Simulation summary

HSE06 on r²SCAN geometries run on amorphous InGaZnO4 of low density (5.53 g/cm³), In atom (with a share of the trapped electrons; neighbours O at 2.14, 2.21, 2.22 and 2.36 Å; H at 1.96 Å; nearest metal Zn at 2.80 Å; 1.93 Å from the defect) at an O vacancy with one H 2.2 Å away (charge -1; as H on metal; the missing O was bonded to 2 In and 1 Ga; the metals nearest to the vacant site are In at 1.4 Å, In at 1.9 Å, Ga at 2.9 Å, Zn at 3.0 Å and Ga at 3.1 Å) (remark: such values missed their lab check, which had only other elements; a learned potential made the glass; it may ionize in a larger cell; metals trap two of the electrons, and in HSE06 such forms are almost never as stable as charge +1) finished: quadrupole coupling C_Q of ¹¹⁵In = 151 MHz, field-gradient asymmetry η = 0.54
r²SCAN + T-matrix and Boltzmann transport run on wurtzite ZnO in P63mc, interstitial Fe, charge +3, 5 unpaired electrons, no free-carrier scattering, 1e20 defects/cm³ (remark: this method missed its lab check on dopants that give free carriers; the defect's scattering is probably a little low; leaves out scattering by the defect's spin or reorientation) finished: lattice thermal conductivity at 300 K (perpendicular to c) = 19.9 W/(m K), lattice thermal conductivity at 300 K (along c) = 20.5 W/(m K)
transition-state theory on RPBE with PBEsol's prefactor run on isolated Hf adatom on Rh(110) (remark: the same calculation in r2SCAN+rVV10 missed its lab check on barriers; the adatom is metastable, as it's lower once it enters or rearranges the surface) finished: rate per path of hopping in the second easiest direction (25 °C) = 5.8e-16 s⁻¹, rate per path of hopping in the second easiest direction (100 °C) = 1.8e-10 s⁻¹, rate per path of hopping in the second easiest direction (250 °C) = 0.00033 s⁻¹, rate per path of hopping in the second easiest direction (400 °C) = 0.96 s⁻¹
r²SCAN run on O at the Σ17 (530)/[001] STGB of body-centered cubic W, area per solute atom of 0.88 nm² (remark: this method missed its lab check) finished: segregation energy from an interstitial site in bulk W (negative if bound) (most stable site) = -2.97 eV
ωB97M-V/SMD//B3LYP-D4 run on the first transition state in the aqueous cleavage of the Si-H bond of Si(OSiH3)(SiH3)2-H (a cluster model of silicon's native oxide) by water (helped by H3PO4), 3 further explicit waters, etchant at 1 mol/L, associative path; at this point: Si-O forms finished: Si-H Wiberg bond order (bond to the leaving group) = 0.82, intrinsic atomic orbital charge on the central Si = 0.72 e, intrinsic atomic orbital charge on the leaving H = -0.21 e, Si-O Wiberg bond order (forming bond) = 0.41
r²SCAN on r²SCAN+rVV10 geometries run on clean Mo(110) surface, intact adsorbed Cr(CO)6, θ = 0.89 nm⁻² finished: work function with the adsorbate = 5.00 eV
optB86b-vdW run on antiparallel bilayer of boron phosphide on WS2 sliding from AbA Ba to AbA Cb stacking, stacking notation starts at the bottom, capitals mark anions, common in-plane lattice imposed on the layers (remark: not checked against measurements; this method probably binds layers somewhat too strongly) finished: interlayer binding energy (in AbA Cb stacking) = 24.94 meV/Å², sliding barrier (out of AbA Cb stacking) = 27.91 meV per unit cell, sliding barrier per area (out of AbA Cb stacking) = 3.166 meV/Å², sliding barrier (out of AbA Ba stacking) = 0.29 meV per unit cell
r²SCAN run on ordered Hf0.5Zr0.5O2 in No. 7, N–Y defect pair (N(O)–Y(Hf)), polar orthorhombic phase, Hf and Zr in alternate (001) planes, charge 0, at a 3-fold site of O, C1 symmetry, local vibrational mode: the only one, an asymmetric O-N-Zr stretch (remark: its lab check passed, but had no case like this; may lie within the host's longitudinal optical band) finished: harmonic wavenumber = 823 cm-1, harmonic wavenumber (¹⁵N in place of ¹⁴N at the defect's N) = 808 cm-1, harmonic wavenumber (¹⁸O in place of ¹⁶O at an O 1.53 Å from the defect's N) = 810 cm-1